Computed values

Within transition-state theory on rev-vdW-DF2//r²SCAN+rVV10, the etch step (*O)SiF3 + FNO(g) → *ONO + SiF4(g) (FNO breaking the last Si-O back bond; once the site has reacted with 1 HF) on α-quartz SiO$_2$(0001) slab at a geminal hydroxyl coverage of 9.7 OH/nm² (1.44 nm² surface cell) (remark: r2SCAN+rVV10 missed its lab check on barriers; a lower path may exist) is found to have a common logarithm of the rate in s⁻¹ per empty site for crossing the barrier from the gas at 1 Torr and 25 °C of -12.1, a common logarithm of the rate in s⁻¹ per empty site for crossing the barrier from the gas at 1 Torr and 250 °C of -6.7 and a common logarithm of the rate in s⁻¹ per empty site for crossing the barrier from the gas at 1 Torr and 600 °C of -3.7.
Within DD-r²SCAN, the calcium-vacancy pair (Ca$_{Ga}$–V$_{Ga}$) in gallium(III) nitride (GaN) (μ$_{tot}$(q = +2) = 2 μB, μ$_{tot}$(q = +1) = 1 μB) (remark: the same atoms are lower as another defect; such values missed their lab check) is found to have a relaxation energy in charge state +2, from the equilibrium geometry of charge state +1 of 0.71 eV, a dimensionless Huang–Rhys coupling constant S for the defect relaxing in charge state +2 from its charge +1 geometry of 19, a ħΩ (charge +2, +2/+1 configuration coordinate) of 32 meV, a relaxation energy in charge state +1, from the equilibrium geometry of charge state +2 of 0.68 eV, a dimensionless Huang–Rhys coupling constant S for the defect relaxing in charge state +1 from its charge +2 geometry of 18 and a ħΩ (charge +1, +2/+1 configuration coordinate) of 32 meV.
An ordered monolayer of the carboxylic acid C13H26O2 (R-COOH → RCOO* + ½ H2, R = dodecyl) on bare (110) surface of RuAl (areal density 5.32 nm⁻², 2-molecule supercell) was studied in BEEF-vdW on rev-vdW-DF2 geometries (remark: this kind of calculation missed its lab check; r2SCAN+rVV10's magnetism here may be an artefact; such changes were mostly too negative), where its work function shift ΔΦ on coating equals -1.29 eV.
Within DD-PBE0 on HSE06 geometries, the fluorine-scandium pair (F$_{C}$–Sc$_{Si}$) in 4H-carborundum (4H polytype, charge +1, spin 1/2, on the hexagonal site of C and the quasi-cubic site of Si, about Cs symmetry, nucleus: Si with 4 C at 1.87 to 1.90 Å, 2.89 Å from the atom with the most spin) is found to have a spin-up minus spin-down electron count in the atom's Voronoi cell of 0.029 electrons.
Within rev-vdW-DF2, the reaction SiBr2CH3* → CH3* + SiBr2* on Si-terminated Mo5Si3(110) is found to have a C–Si distance in the transition state, breaking bond of 2.18 Å, an abs(ν$_{imag}$) at the TS, rigid slab of 258 cm-1, a Bader charge on the adsorbate in the transition state (net) of -0.43 e and a ZPE correction to the forward barrier of -0.05 eV.
Within HSE, Y on Al's site next to a vacancy of O in α-Al2O3 [R-3c] (charge +1, spin 1/2, about C1 symmetry, nucleus: O with 4 Al at 1.88 to 2.09 Å, 1.94 Å from the atom with the most spin) is found to have an isotropic hyperfine parameter a for ¹⁷O of -18.5 MHz, a uniaxial hyperfine constant b of the oxygen-17 nucleus (A∥ = a + 2b) of -4.06 MHz, a ¹⁷O nuclear quadrupole coupling e²Qq/h of 1.18 MHz, an asymmetry parameter η of 0.73, a spin-up minus spin-down electron count in the atom's Voronoi cell of 0.030 electrons and a net s-electron spin within the atom's projector augmented-wave sphere of 0.002 electrons.
Within binary-encounter-Bethe (BEB) theory on G0W0 levels//ωB97X-D3(BJ), gaseous CdF2 (name: cadmium difluoride) (remark: not checked against measurements) is found to have a total ionisation cross section σ$_{ion}$ for 15 eV electrons of 0.274 Å², a total ionisation cross section σ$_{ion}$ for 20 eV electrons of 1.30 Å², a total ionisation cross section σ$_{ion}$ for 30 eV electrons of 3.37 Å², a total ionisation cross section σ$_{ion}$ for 50 eV electrons of 5.56 Å², a total ionisation cross section σ$_{ion}$ for 70 eV electrons of 6.45 Å² and a total ionisation cross section σ$_{ion}$ for 100 eV electrons of 6.87 Å².
An O atom (bonded to 2 Ga and 1 Zn; to 2 Ga and 2 Zn without the defect; 2.79 Å from the defect) at an O vacancy holding two H (charge 0; as two H on metals; the missing O was bonded to 2 Ga and 1 Zn; nearest metals Ga at 1.8 Å, Zn at 2.0 Å, Ga at 2.8 Å, Zn at 3.2 Å and Zn at 3.3 Å) in amorphous Ga-Zn-O with Ga:Zn = 1:5 was studied in r²SCAN (remark: such values missed their lab check; a learned potential made the glass; includes a lasting rearrangement of the glass; the sign means little, as η is near 1), where its ¹⁷O quadrupole coupling constant (C_Q) equals -5.18 MHz and its electric field gradient asymmetry parameter equals 0.96.
NF$_3$ adsorbed at the a-HfO$_2$ surface with an F density of 6.7 per nm² (coverage 0.84 per nm², reacted: split into NO (with O from the surface, unbound) and 3 × F (on Hf), 3 F-N bonds opened) was studied in r²SCAN+rVV10 (remark: not checked against measurements; one small patch, and a learned potential made the glass; the surface is metastable, as it has a lower form; other products may be lower), where its reactive adsorption energy from the gas (negative if exothermic) equals -5.13 eV.
A C atom (bonded to 3 H and C) of intact adsorbed EtOH on fluorinated hexagonal (wurtzite) ZnO(10$\bar{1}$0) with a surface F density of 11.9 nm⁻² (adsorption density 0.75 nm⁻²) was studied in PBEsol ΔSCF on r²SCAN+rVV10 geometries (remark: its lab check passed, but had no case like this; the surface is metastable, as it has a lower form), where its C 1s core ionization energy (relative to the vacuum level of the surface with no adsorbate, calibrated using one experimental peak) equals 290.73 eV.
The etch step CCl4(g) → CCl3 (on 1 Si) + Cl (on 1 Si) (CCl4 breaking its C-Cl bond) on clean 2×2 adatom–rest-atom reconstructed Si(111) (1.54 nm² surface cell) was studied in transition-state theory on HSE06-D3(BJ)//r²SCAN+rVV10 (remark: not checked against measurements), where its log10 of the pseudo-first-order rate constant in s⁻¹ per free site, from the gas at 1 Torr and 250 °C equals 4.1, its log10 of the pseudo-first-order rate constant in s⁻¹ per free site, from the gas at 1 Torr and 600 °C equals 3.4, its log10 of the rate coefficient in s⁻¹ for crossing the activation barrier from the adsorbed state, 25 °C equals 5.4, its log10 of the rate coefficient in s⁻¹ for crossing the activation barrier from the adsorbed state, 250 °C equals 8.4 and its log10 of the rate coefficient in s⁻¹ for crossing the activation barrier from the adsorbed state, 600 °C equals 10.1.
An O atom (bonded to 3 In and 1 Ga; 3.92 Å from the defect) at interstitial H (charge -1; as H on metal; nearest metals In at 2.0 Å, In at 2.0 Å, Ga at 3.0 Å, Ga at 3.2 Å and In at 3.5 Å) in amorphous In-Ga-O with In:Ga = 2:1 was studied in HSE06 on r²SCAN geometries (remark: such values missed their lab check; a learned potential made the glass; usually not the lowest form at this charge; includes a lasting rearrangement of the glass), where its ¹⁷O quadrupole coupling constant (C_Q) equals 2.34 MHz.